{"formula": "HgZn₅Se₂Te₄", "sg": "No. 156", "xc": "GGA-PBE", "lowest zone-center optical phonon frequency (negative if imaginary) [1/cm]": 19.71}
{"formula": "SrAgSF", "sg": "P4/nmm", "case": "-2.4% uniaxial strain along [001]", "xc": "HSE06@PBE", "computed minimum vertical band gap [eV]": 2.401}
{"formula": "InBN₂", "sg": "No. 187", "xc": "rev-vdW-DF2", "formation energy per atom [eV/atom]": 1.04}
{"formula": "Ge₂SbBiS₅", "sg": "No. 156", "xc": "r²SCAN", "remark": "doubtful: it includes the strain energy of another functional's geometry", "formation energy per atom [eV/atom]": -0.25}